Formula  Space group  Case  Method  Remark  Calculated E_gap [eV]  experiment
Ca3Al2Se6  R3, #146  -  TASK  -  3.20  -
ZnGeN2  I-42d, #122  (001) in-plane biaxial strain of -1%  r2SCAN  -  2.10  unstrained ZnGeN2 (orthorhombic, Pna21): band gap = 3.3 eV (direct)
wolframite-type ScTaO4  -  -2% uniaxial strain parallel to [100]  revPBE0+SOC  -  6.55  -
Sr2Pt2GaGe  P4mm, #99  -  r2SCAN-L  -  0.00  -
ordered AlP0.25As0.75  Amm2, #38  6 GPa  HSE06  -  1.85  -
ZrNi4Ga  F-43m  -  r2SCAN+rVV10  -  0.00  -
Ga2Al3P5  Imm2  on the lattice of Ga2Al3As5  HSE06  -  2.47  -
Hf2C  R-3m  -  HSE06  -  0.00  -
ZrPb3O8  C222, #21  -  HSE06  -  2.07  -
LiAgCl2  I-42d, #122  -  HSE06  -  4.12  -
Hg2SnSiAs4  I-42m, #121  -  HSE06  -  0.00  -
BaGa2B2O7  R32, #155  -  HSE06  -  5.71  -
Y4Hf3ZrBi4  C2/m, #12  -  PBEsol  -  0.00  -
Sc2S3  C2/c  -  PBEsol  -  0.80  Sc2S3 (Fddd): band gap = 2.8 eV
Fe3CoMn2  P4/mmm, #123  -  HSE06  doubtful: the cell isn't fully relaxed  0.00  -
Sr2NiCuSb2  P-6m2, #187  (0001) in-plane biaxial strain of -2.4%  PBEsol  -  0.00  -
RbKSe  F-43m, #216  -  DD-r2SCANH  -  3.90  -
Sr2MnO3  Immm  +1% uniaxial strain along [010]  HSE06  -  0.00  -
In2AlN3  I-4m2  +1.5% biaxial strain in the (001) plane  WC  -  0.58  -
Sc2O2S  P-3m1, #164  (0001) in-plane biaxial strain of +3%  r2SCAN  -  2.58  -
RbKS  P42/mmc, #131  -  WC  -  2.00  -
La2Cr4Si3GeC2  I4mm, #107  -  r2SCAN  -  0.00  -
Sc2Co  I4/mcm  -  r2SCAN  -  0.00  -
Ti8NbVCo2  I4/mmm, #139  -  optB88-vdW  -  0.00  -
BaHBr2  P2/m  -  LDA  -  4.34  -
ScPd2Au  P4/mmm, #123  -  WC  -  0.00  -
Y6MoO12  R-3  +4.5% shear strain between [11-20] and [1-100]  PBEsol  -  2.30  -
HfSn2S3Se3  P3m1  -  r2SCAN+D3(BJ)  -  0.90  -
CoCu2Sn2  P-6m2, #187  -  PBEsol  -  0.00  -
Pt4P3N5  R3, #146  -  HSE06  -  1.05  -
KNaRbIrH6  F-43m, #216  -  HSE06  -  4.91  -
ZrSiC2  P3m1, #156  -  DD-RSH-CAM  -  1.39  -